Computed values

| crystal | case | theory | Ti–N distance to the leaving group [Å] | titanium–oxygen distance in the new bond [Å] | ∠(new ligand–central atom–leaving group) [degrees] |
|---|---|---|---|---|---|
| the intermediate in the aqueous cleavage of the Ti-N bond of TiF3-NHTi(OH)3 (a cluster model of the oxidised surface of a nitride of Ti) by HF | 3 further explicit waters, etchant at 1 mol/L, a path on which the metal first binds the new group; at this point: with the bond whole and a new group other than water on the metal | B3LYP-D4/C-PCM | 2.195 | 2.134 | 87 |